Computed values

cubic yttrium sesquioxide, H<sub>i</sub>, charge -1, C3 symmetry by r²SCAN → average H–Y bond length over 4 bonds to the defect H 2.307 angstrom, net integrated spin magnetization 0 μB